{"formula": "orthorhombic Pd2Si2Zr", "sg": "Cmc2_1, orthorhombic", "case": "(0 1 0) surface, film 5.6 angstroms in thickness", "xc": "r2SCAN", "calculated E_g [eV]": 0.00}
{"formula": "TlI3", "sg": "Pnma", "xc": "PBEsol", "calculated E_g [eV]": 1.45}
{"formula": "orthorhombic O2PdRb2", "sg": "Immm, orthorhombic", "xc": "GW (G₀W₀@r2SCAN)", "calculated E_g [eV]": 3.21}
{"formula": "LaY5As6", "sg": "C2/m", "case": "(010) surface, 6.2 Å film", "xc": "optB88-vdW", "calculated E_g [eV]": 0.00}
{"formula": "rhombohedral Co3FeN", "sg": "R-3m, rhombohedral", "xc": "HSE06", "calculated E_g [eV]": 0.00}
{"formula": "tetragonal LiNaTe", "sg": "P4/nmm, tetragonal", "xc": "evGW0@r2SCAN", "calculated E_g [eV]": 3.91}
{"formula": "monoclinic AsBa2BiZn", "sg": "P2_1/m, monoclinic", "xc": "GLLB-SC", "calculated E_g [eV]": 0.86}
{"formula": "Zr2TiS4Se2", "sg": "Cm", "case": "sheet, 1 layer", "xc": "r2SCAN+D3(BJ)", "remark": "doubtful", "calculated E_g [eV]": 0.69}
{"formula": "trigonal Al2C", "sg": "P-3m1, trigonal", "xc": "OFR2", "calculated E_g [eV]": 0.00}
{"formula": "orthorhombic GeRh2", "sg": "Pnma, orthorhombic", "case": "(1 0 0) surface, film 8.1 angstroms in thickness", "xc": "r2SCAN", "calculated E_g [eV]": 0.00}
{"formula": "CoTeBr", "sg": "C2/m", "case": "sheet, 3 layers", "xc": "r2SCAN", "calculated E_g [eV]": 0.91}
{"formula": "orthorhombic O3SiZn", "sg": "Pnma, orthorhombic", "xc": "HISS", "calculated E_g [eV]": 7.15}